Calculated properties

Task: estimate the r2SCAN+D4 result for SbAsBr5F3 [Cm, no. 8].
Answer: enthalpy of formation -1.15 eV atom⁻¹

Q: What does r2SCAN give for TiVNi2Si2 [P21/m, no. 11] (spin-restricted)?
A: The enthalpy of formation is -0.73 eV atom⁻¹.